Simulation summary

vdW-DF-cx predicts that monoclinic La3Pt2Si4 (space group C2/m, No. 12) has a calculated E_gap of 0.00 eV.
HSE gives the (11-20) trigonal NiAuSnSb surface (space group P3m1, No. 156) (6.2 Å thick layer) (remark: doubtful: it includes the strain energy of another functional's geometry) a specific surface energy of 0.88 J m-2.
GGA-PBEsol predicts that a neutral vacant Mn site in tetragonal MnPdNi2 (space group P4/mmm, No. 123) (supercell of 32 atoms) has a mean radial displacement of the defect's first coordination shell (positive outward) of -0.034 Å and a largest host-atom relaxation distance of 0.088 Å.
r²SCAN gives a neutral vacant Cd site (site 4 of 4) in orthorhombic Cd6Se5Te (space group Pmm2, No. 25) (24-atom cell, μi = μi(pure element)) an energy of formation of 3.78 eV.
MS1 predicts that the (110) tetragonal HfV2WN2 surface (space group P4mm, No. 99) (4.3 Å thick layer) has a work function Φ of 3.70 eV.
GGA-PBEsol predicts that tetragonal Ta5VMo4 (space group P4/mmm, No. 123) has an E_f of -0.15 eV/atom.
HSE06+D3(BJ) predicts that AtBr3 (space group Cmc21) (remark: doubtful: it relaxed to a cell whose proportions differ from the given one's by over 8%) has a bulk modulus of 10 GPa.
N12 predicts that the (100) tetragonal CaPdAlSi2 surface (space group I-4m2, No. 119) (8.1 Å thick layer) has a work function Φ of 3.81 eV.
PBEsol+SOC gives a neutral vacant C site in rhombohedral YC3O6H3 (space group R3m, No. 160) (supercell of 26 atoms) a total spin magnetic moment of the cell of 2 μ_B, a largest atomic spin magnetic moment of 1.048 μ_B and a maximum absolute m_orb over all atomic sites of 0.002 μ_B.
PBEsol+SOC gives tetragonal TiNbRuAl5 (space group P4/mmm, No. 123) a volume of 15.2 Å³/atom.
GGA-PBEsol predicts that a (110)-oriented slab of MoO2 (thickness ~10 Å, S replacing the outermost O atoms) has a nearest-neighbor distance averaged over all atoms of 1.998 Å, a thickness between the outermost atoms of 11.10 Å and a minimum distance d_min from a substitution site to any atom in the rest of the slab of 2.398 Å.
DFT-LDA predicts that an atomically thin sheet of ZrTi3Se8 has a conduction band minimum below the vacuum level of 5.46 eV.
HSE gives Cu substituting for Zn (site 2 of 2) in tetragonal Zr4NiZn3 (space group P4/mmm, No. 123) (site fraction 1/12) (remark: doubtful: the cells may differ in a second way, such as a distortion that only some of them made, so their differences needn't come from the stated change) an average DOS within approximately ±0.4 eV of the Fermi level of 0.555 states/eV per atom.
r²SCAN predicts that rhombohedral Ga4N3P (space group R3m, No. 160) has an average DOS within approximately ±0.4 eV of the Fermi level of 0.048 states/eV per atom.
r²SCAN+rVV10 predicts that a neutral vacant Zn site (next to 2 Ni and 9 Zn) in orthorhombic NiZn6 (space group Cmcm, No. 63) (28-atom supercell, Ni-rich conditions) has an energy of formation of 0.87 eV.
HSE predicts that the (001) orthorhombic Nb6Mo5Mn surface (space group Immm, No. 71) (6.7 Å thick layer) has a work function Φ of 4.75 eV.